Computed values

Crystal, Space group, Theory, Result
CaAs2O6, P-31m, r²SCAN, ion-clamped dielectric constant (r²SCAN) 3.35
Pb2HgS2I2, C2/m, r²SCAN, high-frequency relative permittivity 7.07
B2 RhZn, -, r²SCAN, enthalpy of formation -0.44 eV per atom
CuRuO2, R-3m, r²SCAN, density 7.27 g/cc; decomposition energy (negative if stable) 141 meV per atom; E_coh 4.72 eV per atom; density of states at the Fermi level 0.32 per eV per atom